Calculated properties

the gas-phase reaction Si(CH3)3(N(CH3)2) + Si(NH2)4 → Si(CH3)3(NH2) + Si(NH2)3(N(CH3)2) (second reactant: a molecular model of an amino group; surface modeled: silicon nitride) was studied in r2SCAN-D4//ωB97X-D3(BJ) (remark: not checked against measurements), where its molar reaction enthalpy ΔrH at T = 298 K equals 2.8 kJ mol⁻¹. Within ωB97M-V//r2SCAN+rVV10, the etch step (*O)2SiF(OH) + HF(g) + HF(g) → (*O)SiF2(OH) + *OH + HF(g) (HF breaking the Si-O back bond, with a second HF as the proton's relay) on α-quartz SiO2(0001) with 9.7 geminal silanols per nm² (1.44 nm² cell) (remark: r2SCAN+rVV10 missed its lab check on barriers; a higher saddle may lie on the way; the saddle may be that of another motion) is found to have an energy barrier from the adsorbed state of 1.58 eV, an apparent activation barrier relative to the separated reactants of 0.57 eV, a reverse activation barrier relative to the adsorbed products of 1.09 eV and an overall activation energy with desorption included, taken as the largest climb from any state to a later one of 1.66 eV. Within ωB97M-V/SMD//B3LYP-D4, the aqueous oxidation of the Ge-H bond of GeH(GeH3)(OH)-H (a cluster model of germanium) by peracetic acid (3 further explicit waters, etchant at 1 mol/L, one-step oxidation) (remark: this method missed its lab check; the change with temperature is unreliable; B3LYP-D4 and ωB97M-V disagree, so the saddle may be misplaced; probably too high, as this functional overestimates saddles with a long O-O bond; ωB97M-V's barriers for Ge and SiGe are far above those from measured etch rates) is found to have a Gibbs free energy of activation ΔG‡ at 80 °C for the greatest climb from the reactants or any previously reached minimum of 133.6 kJ mol⁻¹ and a lg(k/s⁻¹) per bond from Eyring theory at 80 °C and c(etchant) = 1 mol/L of -6.9. Within r2SCAN+rVV10, a full inhibitor layer of aniline (bound by aniline → aniline*) on clean (111) surface of iridium (1.59 nm² surface unit cell, packing density 1.3 molecules/nm²) (remark: this method missed its lab check on layers' densities and losses; one more molecule would fit) is found to have a mean per-molecule reaction energy (ΔE) of -2.71 eV and a reaction energy for returning the most weakly bound molecule to the layer of -2.44 eV. Within r2SCAN, a pair made of magnesium on the silicon site and carbon on the silicon site (Mg_Si–C_Si) in β-Si3N4 in P6_3/m (C1 geometry, q = -2) (remark: further local modes may be missing) is found to have a shortest C–N bond length at the defect of 1.322 Å and a net spin magnetic moment of 0 μ_B. N on Si's site near the interface of HfO2/SiO2 on Si0.75Ge0.25(001) strained to Si (2.7 Å into the Si0.75Ge0.25 from interface 1, the upper (001) face of Si0.75Ge0.25 against SiO2) was studied in HSE06 (remark: one site in one model; one charge is only metastable; this method missed its lab check), where its trap energy ET − EV for the +1/0 transition, with respect to the Si0.75Ge0.25 valence band equals -0.30 eV. Within rev-vdW-DF2, the reaction CH2C(CH2)N* → CH2CN* + CH2* on Cu(111) (remark: not checked against measurements) is found to have a reaction energy for separately adsorbed reactants and products of 0.85 eV. the aqueous silicon nitride etch step in which water breaks the Si-N bond of the model cluster Si(OH)3-NH2 with the help of F⁻ (associative pathway, 3 additional explicit waters, etchant concentration 1 mol/L) was studied in ωB97M-V/SMD//B3LYP-D4 (remark: this method missed its lab check; the change with temperature is unreliable; a lower path may exist; ωB97M-V's Si-N barriers are far below those from measured etch rates), where its Gibbs free energy of activation ΔG‡ at 80 °C for the greatest climb from the reactants or any previously reached minimum equals 68.6 kJ mol⁻¹ and its lg(k/s⁻¹) per bond from Eyring theory at 80 °C and c(etchant) = 1 mol/L equals 2.7. Within rev-vdW-DF2 on r2SCAN+rVV10 geometries, lone silver adatom on suspended monolayer 1H-MoS2 with a molybdenum monovacancy (remark: the same calculation in r2SCAN+rVV10 missed its lab check) is found to have a −ΔE_ads at the most stable site, relative to the free atom of 3.15 eV, an energy at the top of the pass-through barrier, relative to the atom far from the sheet of -3.12 eV, an energy relative to an adatom on the pristine sheet at its deepest site of -2.44 eV and a transition-state energy for passing through the sheet, relative to an adatom on the pristine sheet of -2.41 eV. a two-atom system of uncharged Be and Ca in free space (lowest state found, head-on (180° c.m. scattering), c.m. energies) was studied in scalar-relativistic MP2 (remark: not checked against measurements; less sure, as one determinant describes the pair poorly), where its minimum approach distance at an energy of 1 eV equals 2.433 Å, its minimum approach distance at an energy of 3 eV equals 1.941 Å and its minimum approach distance at an energy of 10 eV equals 1.332 Å. Within RPBE//r2SCAN+rVV10, the reaction NMe2* + H* → HNMe2 (ligand's removal by adsorbed hydrogen; following HNMe2 → NMe2* + H*) on clean molybdenum (110) surface (slab model with a 1.12 nm² lateral cell) (remark: not checked against measurements; its electronic state is in doubt) is found to have an energy change of reaction up to the adsorbed products of 0.51 eV and an energy required to desorb the gaseous product of 0.47 eV. Within RPBE//rev-vdW-DF2, the reaction 1/2 [RhCl(CO)2]2(g) + 1/2 SiH4(g) → Rh(s) + 1/2 SiCl2(g) + 2 CO(g) + H2(g) (remark: this method missed its lab check, putting depositions too far uphill) is found to have a ΔEel for the reaction of 1.62 eV, a ΔG at 200 °C with each gas at 1 bar of -0.18 eV, a ΔG at 300 °C with each gas at 1 bar of -0.52 eV and a ΔG at 400 °C with each gas at 1 bar of -0.86 eV.